HfS4V [C2/m], at the lattice parameters of HfSnS4 | TM | density of states N(E) averaged over approximately E_F ± 0.2 eV: 0.505 states/eV per atom | near-E_F spin polarization: 84.95 % | maximum local spin moment: 1.195 μ_B